First-principles data

amorphous Si3N4 with 4.3 NH2 and 4.3 NH per nm², reaction aniline → NHPh* + H* (by N-H scission, opening one of the surface's Si-N bonds), 1.16 nm² cell, gas at 10 Pa; transition-state theory on rev-vdW-DF2//r2SCAN+rVV10 (remark: this method missed its lab check on sticking probabilities; its edge-sharing tetrahedra may be unusually reactive; one patch of a glass that a learned potential made; the adsorbed and transition states count from slightly different forms of the surface; the slab has a lower form); Arrhenius activation energy of the reaction from the adsorbed state (250 °C): 1.42 eV; log10 of the rate constant of the reaction from the adsorbed state in s⁻¹ (250 °C): -1.8; log10 of the forward rate per site in s⁻¹, ignoring the reverse reaction (250 °C): -7.7
methylated amorphous SiO2 with 2.8 Si-CH3/nm² and 1.4 OH/nm² (model of SiOCH), reaction O-H* + Ru(EtCp)2 → O-Ru(EtCp)* + EtCpH (Ru(EtCp)2 = bis(ethylcyclopentadienyl)ruthenium) at a full inhibitor layer of 1,3-dimethylimidazol-2-ylidene (bound by IMe + H* → C5H9N2*; 0.7 per nm²), A = 1.45 nm², P = 10 Pa; transition-state theory on rev-vdW-DF2//r2SCAN+rVV10 (remark: not checked against measurements; one patch of a glass that a learned potential made; the slab may have a lower form; with estimated vibrations); Arrhenius activation energy of the reaction from the adsorbed state (250 °C): 2.15 eV; log10 of the rate constant of the reaction from the adsorbed state in s⁻¹ (250 °C): -7.5; log10 of the reverse rate constant in s⁻¹ (250 °C): 6.4; Arrhenius activation energy of desorption of the gaseous product (250 °C): 1.36 eV; log10 of the rate constant of desorption of the gaseous product in s⁻¹ (250 °C): 6.1; log10 of the reaction probability per collision (250 °C): -19.2
clean TiN (100) facet, reaction HfCl4 → HfCl3* + Cl* at a full inhibitor layer of butanethiol (bound by BuSH → C4H9S* + ½ H2; 5.6 per nm²), A = 1.78 nm², P = 10 Pa; transition-state theory on rev-vdW-DF2//r2SCAN+rVV10 (remark: not checked against measurements; from a constrained structure, not a true saddle; the inhibitors move aside, over an unknown barrier; the reference layer relaxed to a lower form; the top may be a constrained point on the way into the layer; with estimated vibrations); Arrhenius activation energy of the reaction from the adsorbed state (250 °C): 2.66 eV; log10 of the rate constant of the reaction from the adsorbed state in s⁻¹ (250 °C): -14.0; log10 of the reaction probability per collision (250 °C): -28.8
Ru (0001), bare, reaction Hf(NEtMe)4 → C12H31HfN4* + H* (by C-H scission; Hf(NEtMe)4 = tetrakis(ethylmethylamido)hafnium) at a full inhibitor layer of trimethoxy(propyl)silane (bound by Si(nPr)(OMe)3 → SiC6H15O3* + ½ H2; 1.9 per nm²), A = 1.57 nm², P = 10 Pa; transition-state theory on optB88-vdW//r2SCAN+rVV10 (remark: not checked against measurements; an unconfirmed saddle; the inhibitors move aside, over an unknown barrier; with estimated vibrations); Arrhenius activation energy of the reaction from the adsorbed state (250 °C): 1.15 eV; log10 of the rate constant of the reaction from the adsorbed state in s⁻¹ (250 °C): -1.3; log10 of the reverse rate constant in s⁻¹ (250 °C): 6.6; log10 of the reaction probability per collision (250 °C): -11.8
hydroxylated monoclinic ZrO2(-111) with 4.5 bridging OH nm⁻², reaction O-H* + Ru(tmm)(CO)3 → O-Ru(CO)3(tmm·H)* (Ru(tmm)(CO)3 = tricarbonyl(trimethylenemethane)ruthenium) at a full inhibitor layer of 3-hexyne (bound by hexyne + H* → C6H11*; 3.0 per nm²), less one molecule per cell,, A = 1.33 nm², P = 10 Pa; transition-state theory on r2SCAN+rVV10 (remark: not checked against measurements; the reference layer relaxed to a lower form; with estimated vibrations); Arrhenius activation energy of the reaction from the adsorbed state (250 °C): 1.48 eV; log10 of the prefactor of the reaction from the adsorbed state in s⁻¹ (250 °C): 13.1; log10 of the rate constant of the reaction from the adsorbed state in s⁻¹ (250 °C): -1.2; log10 of the reverse rate constant in s⁻¹ (250 °C): 0.7; log10 of the forward rate per site in s⁻¹, ignoring the reverse reaction (250 °C): -9.4
bare W(110), reaction imidazole → N2C3H3* + H* (by N-H scission), 1.13 nm² cell, gas at 10 Pa; transition-state theory on r2SCAN+rVV10 (remark: this method missed its lab check on sticking probabilities; with estimated vibrations); Arrhenius activation energy of the reaction from the adsorbed state (250 °C): 0.91 eV; log10 of the prefactor of the reaction from the adsorbed state in s⁻¹ (250 °C): 13.7; log10 of the rate constant of the reaction from the adsorbed state in s⁻¹ (250 °C): 5.0; log10 of the reverse rate constant in s⁻¹ (250 °C): 0.2; log10 of the reaction probability per collision (250 °C): 0.0
Cu (111), bare, reaction Ru(EtCp)2 → C14H17Ru* + H* (by C-H scission; Ru(EtCp)2 = bis(ethylcyclopentadienyl)ruthenium) at a full inhibitor layer of hexafluoroacetylacetone (enol) (bound by Hhfac → C5HO2F6* + ½ H2; 2.7 per nm²), less one molecule per cell,, A = 1.48 nm², P = 10 Pa; transition-state theory on rev-vdW-DF2//r2SCAN+rVV10 (remark: not checked against measurements; an unconfirmed saddle; the inhibitors move aside, over an unknown barrier; with estimated vibrations); Arrhenius activation energy of the reaction from the adsorbed state (250 °C): 1.60 eV; log10 of the rate constant of the reaction from the adsorbed state in s⁻¹ (250 °C): -1.5; log10 of the reverse rate constant in s⁻¹ (250 °C): 3.3; log10 of the reaction probability per collision (250 °C): -10.3
Mo (110), bare, reaction MoCp2H2 → C10H11Mo* + H* (by C-H scission; MoCp2H2 = bis(cyclopentadienyl)dihydridomolybdenum) at a full inhibitor layer of aniline (bound by aniline → C6H6N* + ½ H2; 2.6 per nm²), A = 1.54 nm², P = 10 Pa; transition-state theory on r2SCAN+rVV10 (remark: not checked against measurements; an upper limit; from a constrained structure, not a true saddle; the true top may be higher; with estimated vibrations); Arrhenius activation energy of the reaction from the adsorbed state (250 °C): 2.17 eV; log10 of the prefactor of the reaction from the adsorbed state in s⁻¹ (250 °C): 11.9; log10 of the rate constant of the reaction from the adsorbed state in s⁻¹ (250 °C): -9.0; log10 of the reaction probability per collision (250 °C): -19.7
a-HfO2 (6.7 OH/nm²), reaction Hf(NMe2)4 → HfC8H24N4(H)* (in which the surface's O-H bond parts, with what it took from the surface in brackets; Hf(NMe2)4 = tetrakis(dimethylamido)hafnium) at a full inhibitor layer of hexanethiol (bound by HexSH + OH* → C6H13S* + H2O; 4.2 per nm²), A = 1.19 nm², P = 10 Pa; transition-state theory on optB88-vdW//r2SCAN+rVV10 (remark: not checked against measurements; one patch of a glass that a learned potential made; with estimated vibrations); Arrhenius activation energy of the reaction from the adsorbed state (250 °C): 1.87 eV; log10 of the rate constant of the reaction from the adsorbed state in s⁻¹ (250 °C): -10.8; log10 of the forward rate per site in s⁻¹, ignoring the reverse reaction (250 °C): -17.1
a-Al2O3 (7.2 OH/nm²), reaction O-H* + MoO2Cl2 → O-MoO2Cl* + HCl at a full inhibitor layer of ethanethiol (bound by EtSH + OH* → C2H5S* + H2O; 4.5 per nm²), less one molecule per cell,, A = 1.11 nm², P = 10 Pa; transition-state theory on optB88-vdW//r2SCAN+rVV10 (remark: not checked against measurements; one patch of a glass that a learned potential made; the slab has a lower form; with estimated vibrations); Arrhenius activation energy of the reaction from the adsorbed state (400 °C): 0.57 eV; log10 of the rate constant of the reaction from the adsorbed state in s⁻¹ (400 °C): 8.9; log10 of the reverse rate constant in s⁻¹ (400 °C): 10.8; log10 of the reaction probability per collision (400 °C): -0.8
a-Ta2O5 (4.7 OH/nm²), reaction O-H* + HfCl4 → O-HfCl3* + HCl at a full inhibitor layer of butanethiol (bound by BuSH + OH* → C4H9S* + H2O; 3.1 per nm²), A = 1.27 nm², P = 10 Pa; transition-state theory on rev-vdW-DF2//r2SCAN+rVV10 (remark: not checked against measurements; an unconfirmed saddle; one patch of a glass that a learned potential made; the slab has a lower form; with estimated vibrations); Arrhenius activation energy of the reaction from the adsorbed state (250 °C): 0.71 eV; log10 of the rate constant of the reaction from the adsorbed state in s⁻¹ (250 °C): 6.3; log10 of the reaction probability per collision (250 °C): -0.3